r²SCAN+rVV10 gives La$_8$GeAs$_3$Te$_4$ (R$\bar{3}$m) an interband imaginary permittivity ε″ at 3 eV of 6.9 and an interband imaginary permittivity ε″ at 5 eV of 9.1.

r²SCAN predicts that ZnIrY (Cmcm) has an interband imaginary permittivity ε″ at 3 eV of 14 and an interband imaginary permittivity ε″ at 5 eV of 6.8.

r²SCAN predicts that inverse Heusler NiMn$_2$Ge has an interband imaginary permittivity ε″ at 0.5 eV of 35, an interband imaginary permittivity ε″ at 0.75 eV of 25, an interband imaginary permittivity ε″ at 1 eV of 20, an interband imaginary permittivity ε″ at 1.25 eV of 28, an interband imaginary permittivity ε″ at 1.5 eV of 18 and an interband imaginary permittivity ε″ at 2 eV of 15.

r²SCAN predicts that dicobalt arsenide (P$\bar{6}$2m) has an interband imaginary permittivity ε″ at 0.5 eV of 44, an interband imaginary permittivity ε″ at 0.75 eV of 37, an interband imaginary permittivity ε″ at 1 eV of 37, an interband imaginary permittivity ε″ at 1.25 eV of 32, an interband imaginary permittivity ε″ at 1.5 eV of 29 and an interband imaginary permittivity ε″ at 2 eV of 24.

r²SCAN predicts that SnRh$_4$As$_3$ (Pm) has an interband imaginary permittivity ε″ at 0.5 eV of 29, an interband imaginary permittivity ε″ at 0.75 eV of 22, an interband imaginary permittivity ε″ at 1 eV of 24, an interband imaginary permittivity ε″ at 1.25 eV of 24, an interband imaginary permittivity ε″ at 1.5 eV of 21 and an interband imaginary permittivity ε″ at 2 eV of 22.

r²SCAN predicts that GaZnPtIr (Pmmm) has an interband imaginary permittivity ε″ at 0.5 eV of 46, an interband imaginary permittivity ε″ at 0.75 eV of 27, an interband imaginary permittivity ε″ at 1 eV of 17, an interband imaginary permittivity ε″ at 1.25 eV of 17, an interband imaginary permittivity ε″ at 1.5 eV of 19 and an interband imaginary permittivity ε″ at 2 eV of 16.

r²SCAN+rVV10 gives Bi$_4$La$_5$Se (Immm) an interband imaginary permittivity ε″ at 3 eV of 11 and an interband imaginary permittivity ε″ at 5 eV of 9.7.

r²SCAN predicts that InCa$_3$ (P6$_3$/mmc) has an interband imaginary permittivity ε″ at 0.5 eV of 7.6, an interband imaginary permittivity ε″ at 0.75 eV of 21, an interband imaginary permittivity ε″ at 1 eV of 35, an interband imaginary permittivity ε″ at 1.25 eV of 31, an interband imaginary permittivity ε″ at 1.5 eV of 27 and an interband imaginary permittivity ε″ at 2 eV of 14.

r²SCAN gives LaPdCu4 (F-43m) an interband imaginary permittivity ε″ at 0.5 eV of 77, an interband imaginary permittivity ε″ at 0.75 eV of 38, an interband imaginary permittivity ε″ at 1 eV of 39, an interband imaginary permittivity ε″ at 1.25 eV of 29, an interband imaginary permittivity ε″ at 1.5 eV of 21 and an interband imaginary permittivity ε″ at 2 eV of 19.

r²SCAN predicts that SnIr$_4$Y$_2$Ge$_3$ (P$\bar{4}$m2) has an interband imaginary permittivity ε″ at 3 eV of 12 and an interband imaginary permittivity ε″ at 5 eV of 8.6.

r²SCAN+rVV10 gives Ti$_2$SbSe$_6$ (C2/m) an interband imaginary permittivity ε″ at 0.5 eV of 8.5, an interband imaginary permittivity ε″ at 0.75 eV of 25, an interband imaginary permittivity ε″ at 1 eV of 18, an interband imaginary permittivity ε″ at 1.25 eV of 9.5, an interband imaginary permittivity ε″ at 1.5 eV of 8.3 and an interband imaginary permittivity ε″ at 2 eV of 7.3.

r²SCAN gives PdCo$_2$ (P$\bar{3}$m1) an interband imaginary permittivity ε″ at 0.5 eV of 80, an interband imaginary permittivity ε″ at 0.75 eV of 61, an interband imaginary permittivity ε″ at 1 eV of 57, an interband imaginary permittivity ε″ at 1.25 eV of 47, an interband imaginary permittivity ε″ at 1.5 eV of 38 and an interband imaginary permittivity ε″ at 2 eV of 20.

r²SCAN+rVV10 gives rock salt praseodymium monoarsenide an interband imaginary permittivity ε″ at 3 eV of 9.2 and an interband imaginary permittivity ε″ at 5 eV of 9.4.

r²SCAN predicts that RhW$_3$Nb$_4$ (Pmmm) has an interband imaginary permittivity ε″ at 3 eV of 18 and an interband imaginary permittivity ε″ at 5 eV of 20.

r²SCAN gives In$_3$CuNi (Imma) an interband imaginary permittivity ε″ at 0.5 eV of 78, an interband imaginary permittivity ε″ at 0.75 eV of 44, an interband imaginary permittivity ε″ at 1 eV of 37, an interband imaginary permittivity ε″ at 1.25 eV of 36, an interband imaginary permittivity ε″ at 1.5 eV of 30 and an interband imaginary permittivity ε″ at 2 eV of 20.

r²SCAN gives Al$_4$Au$_4$Y$_3$ (Immm) an interband imaginary permittivity ε″ at 3 eV of 9.0 and an interband imaginary permittivity ε″ at 5 eV of 7.8.